Computed values

| compound | case | functional | remark | result |
|---|---|---|---|---|
| amorphous Si3N4 with 4.3 NH2 and 4.3 NH per nm² | reaction N-H* + Ru(EtCp)(NC4H4) → N-Ru(EtCp)* + pyrrole (Ru(EtCp)(NC4H4) = (ethylcyclopentadienyl)(pyrrolyl)ruthenium) at a full inhibitor layer of acetylacetone (enol) (bound by Hacac + NH2* → C5H7O2* + NH3; 3.4 per nm²), less one molecule per cell,, 1.16 nm² cell | r2SCAN+rVV10 | one patch of a glass that a learned potential made; the slab has a lower form | partial charge of the reacting H atom at the transition state from Bader analysis 0.52 e; partial charge of the reacting Ru atom at the transition state from Bader analysis 0.73 e |
| amorphous HfO2 with 6.7 OH/nm² | reaction [C6H5N]H* + Hf(NEtMe)4 → [C6H5N]Hf(NEtMe)3* + HNEtMe (Hf(NEtMe)4 = tetrakis(ethylmethylamido)hafnium) at a full inhibitor layer of aniline (bound by aniline + OH* → C6H6N* + H2O; 4.2 per nm²), less one molecule per cell,, surface cell area 1.19 nm² | r2SCAN+rVV10 | one patch of a glass that a learned potential made | partial charge of the reacting H atom at the transition state from Bader analysis 0.48 e; partial charge of the reacting Hf atom at the transition state from Bader analysis 2.38 e |